Calculated properties

We ran ωB97M-V/SMD//B3LYP-D4 on the first reaction intermediate in the aqueous-phase scission of the Sc–O linkage of ScF2(H2O)–OSc(OH)2(H2O) (modelling Sc2O3) by F⁻ (3 further explicit waters, etchant at 1 mol/L, a path on which the metal first binds the new group; at this point: with the bond whole and a new group other than water on the metal) and found that its WBI of the Sc–O bond to the leaving group is 0.41, its IAO-derived charge of the scandium center is 1.40 e and its intrinsic atomic orbital (IAO) charge of the departing oxygen is -0.88 e. When the third TS in the Sc-O bond-breaking reaction between HF2⁻(aq) and the Sc2O3 model cluster ScF2(H2O)-OSc(OH)2(H2O) (3 further explicit waters, etchant at 1 mol/L, a path on which the metal first binds the new group; at this point: 2 H transfers) is calculated with ωB97M-V/SMD//B3LYP-D4, the WBI of the Sc–O bond to the leaving group is 0.21, the IAO-derived charge of the scandium center is 1.44 e and the intrinsic atomic orbital (IAO) charge of the departing oxygen is -0.71 e.